compound & system & method & remark & result \\
\hline
splitting of the silicon model compound SiH(SiH3)(OH)-SiH3 at the Si-Si bond by the OH⁻ anion in water & associative pathway, 3 additional explicit waters, etchant concentration 1 mol/L & LC-ωPBE-D3(BJ)/SMD//B3LYP-D4 & this method missed its lab check; the change with temperature is unreliable & common logarithm of the transition-state theory (TST) rate per bond per second in 1 molar etchant at 80 °C 4.8 \\
F⁻-induced Sc–O bond scission in the Sc2O3 model cluster ScF2(H2O)-OSc(OH)2(H2O) in water & 1 M etchant, 3 more waters treated explicitly, bond from the metal to the incoming group forms first & LC-ωPBE-D3(BJ)/SMD//B3LYP-D4 & this method missed its lab check; the change with temperature is unreliable; the metal has fewer neighbors than in many solids, so may react far more easily than its film; the metal may hold too few waters; ωB97M-V's barriers on metals are below measured ones; forms with a further bridge, which can be much lower, were left out & common logarithm of the transition-state theory (TST) rate per bond per second in 1 molar etchant at 80 °C 5.2 \\
aqueous-phase water attack that cleaves the Si-C bond of a low-k carbon-doped oxide model (the Si(OH)F2-CH3 cluster) & in neat water with 3 additional explicit waters, associative route & LC-ωPBE-D3(BJ)/SMD//B3LYP-D4 & this method missed its lab check; the change with temperature is unreliable & log10 k (Eyring, per bond, k in s⁻¹, 80 °C, pure water) -12.5; log10 k (Eyring, per bond, k in s⁻¹, 160 °C, pure water) -9.4 \\
solution-phase Si–Br scission by HF (halogen-etched silicon model cluster SiH(SiH3)2–Br, water as solvent) & 3 additional explicit water molecules, 1 M etchant, direct pathway without adduct formation & LC-ωPBE-D3(BJ)/SMD//B3LYP-D4 & this method missed its lab check; the change with temperature is unreliable; rough, as its top isn't a saddle & common logarithm of the transition-state theory (TST) rate per bond per second in 1 molar etchant at 80 °C 6.9 \\
breaking of the Al-N bond in a cluster model of AlN, Al(OH)2(H2O)-NHAl(OH)2(H2O), on reaction with OH⁻ in the aqueous phase & hydrolysis reaction, 3 additional explicit waters, etchant concentration 1 mol/L & DLPNO-CCSD(T)/CBS//B3LYP-D4 plus ωB97M-V/SMD solvation & this method missed its lab check; the change with temperature is unreliable; the metal has fewer neighbors than in many solids, so may react far more easily than its film; the metal may hold too few waters; ωB97M-V's barriers on metals are below measured ones; forms with a further bridge, which can be much lower, were left out & common logarithm of the transition-state theory (TST) rate per bond per second in 1 molar etchant at 80 °C 4.8 \\
the aqueous cleavage of the Si-O bond of Si(OH)2F-OSiH3 (a cluster model of SiO2) by OH⁻ & 2 further explicit waters, etchant at 1 mol/L, associative path & PBE0-D3(BJ)/SMD//B3LYP-D4 & this method missed its lab check; the change with temperature is unreliable & common logarithm of the transition-state theory (TST) rate per bond per second in 1 molar etchant at 80 °C 3.8 \\
the aqueous oxidation of the Si-H bond of Si(OSiH3)(SiH3)2-H (a cluster model of silicon's native oxide) by H2O2 & 3 further explicit waters, etchant at 1 mol/L, multistep oxidation & ωB97M-V/C-PCM//B3LYP-D4 & this method missed its lab check; the change with temperature is unreliable & common logarithm of the transition-state theory (TST) rate per bond per second in 1 molar etchant at 80 °C -8.9 \\
HF-mediated Ge–Si bond scission in the SiGe model cluster Ge(GeH3)2(OH)-SiH3 in water & 3 additional explicit water molecules, 1 M etchant, direct pathway without adduct formation & PBE0-D3(BJ)/SMD//B3LYP-D4 & this method missed its lab check; the change with temperature is unreliable; ωB97M-V's barriers for Ge and SiGe are far above those from measured etch rates & common logarithm of the transition-state theory (TST) rate per bond per second in 1 molar etchant at 80 °C -11.0 \\
the aqueous cleavage of the Ta-N bond of TaO(OH)2-NHTaO(OH)2 (a cluster model of the oxidised surface of a nitride of Ta) by HF2⁻ & 3 further explicit waters, etchant at 1 mol/L, a path on which the metal first binds the new group & LC-ωPBE-D3(BJ)/SMD//B3LYP-D4 & this method missed its lab check; the change with temperature is unreliable; the metal has fewer neighbors than in many solids, so may react far more easily than its film; the metal may hold too few waters; ωB97M-V's barriers on metals are below measured ones; forms with a further bridge, which can be much lower, were left out & common logarithm of the transition-state theory (TST) rate per bond per second in 1 molar etchant at 80 °C 5.1 \\
aqueous cleavage of the Si-H bond of Si(SiH3)(PH2)(OH)-H (a cluster model of silicon with phosphorus) by HF2⁻ & associative pathway, 3 additional explicit waters, etchant concentration 1 mol/L & ωB97M-V/C-PCM//B3LYP-D4 & this method missed its lab check; the change with temperature is unreliable & common logarithm of the transition-state theory (TST) rate per bond per second in 1 molar etchant at 80 °C 3.3 \\
aqueous In–As oxidation reaction between Cl2 and the In(OH)2(H2O)–AsH2 molecular cluster model of InAs & 3 extra explicit H2O, [etchant] = 1 M, multistep oxidation pathway & r²SCAN-D4/SMD//B3LYP-D4 & this method missed its lab check; the change with temperature is unreliable; the metal has fewer neighbors than in many solids, so may react far more easily than its film; the metal may hold too few waters; ωB97M-V's barriers on metals are below measured ones & common logarithm of the transition-state theory (TST) rate per bond per second in 1 molar etchant at 80 °C 11.0 \\
aqueous cleavage of the Si-Ge bond of Si(OSiH3)2(GeH3)-GeH3 (a cluster model of SiGe under its native oxide) by HF & associative pathway, 3 additional explicit waters, etchant concentration 1 mol/L & PBE0-D3(BJ)/SMD//B3LYP-D4 & this method missed its lab check; the change with temperature is unreliable; ωB97M-V's barriers for Ge and SiGe are far above those from measured etch rates & common logarithm of the transition-state theory (TST) rate per bond per second in 1 molar etchant at 80 °C 1.2 \\